orthorhombic ordered Hf0.5Zr0.5Ni5 (Pmmm) | r²SCAN | resistivity times mean free path along worst axis: 12.4 ×10⁻¹⁶ Ω m² | spin polarisation of current: 1 %
orthorhombic PbO (Cmce) | r²SCAN+rVV10 | electron mass (along a): 0.26 m_e | electron mass (along b): 0.27 m_e | electron mass (along c): 0.47 m_e